Calculated properties

| crystal | space group | system | theory | result |
|---|---|---|---|---|
| orthorhombic SrPt5Ga2 | Immm | - | DFT-r2SCAN | interband contribution to ε2 at 0.5 eV 37; interband contribution to ε2 at 0.75 eV 28; interband contribution to ε2 at 1 eV 29; interband contribution to ε2 at 1.25 eV 25; interband contribution to ε2 at 1.5 eV 24; interband contribution to ε2 at 2 eV 26 |
| monoclinic C10H12BrNO3 | P2_1 | - | r2SCAN+rVV10 | n(C 2p) per atom summed over filled states 2.7; occupied C 2p band center relative to the valence band maximum -5.01 eV; n(H 1s) per atom summed over filled states 0.7; occupied H 1s band center relative to the valence band maximum -5.41 eV; n(O 2p) per atom summed over filled states 4.7; occupied O 2p band center relative to the valence band maximum -3.34 eV |
| tetragonal Fe4IrGa | P4/mmm | recoil-free γ-ray resonance absorption by iridium-193 | DFT-r2SCAN | isomer shift (IS) at the Ir site relative to Ir metal 0.13 mm/s |
| monoclinic MnAl2Br2Cl6 | C2/m | - | r2SCAN+U+rVV10 | minimum aluminum–chlorine bond distance d_min 2.10 Å; minimum aluminum–bromine bond distance d_min 2.32 Å; minimum manganese–chlorine bond distance d_min 2.55 Å |